TiSnPt2S8 [P2/m, No. 10], neutral Sn on the S site (site 4 of 4), 24-atom cell by SCAN+rVV10 (remark: doubtful: the moment doesn't fit the electron count, so bands are partly filled on this k-mesh) → net spin moment of the cell 0.740 μB, largest spin moment on one atom 0.283 μB
SbSeCl [R-3m], Ge substituting for Sb, 1 in 8 by r2SCAN+rVV10 (remark: doubtful: the moment doesn't fit the electron count, so bands are partly filled on this k-mesh) → net spin moment of the cell 0.852 μB, largest spin moment on one atom 0.172 μB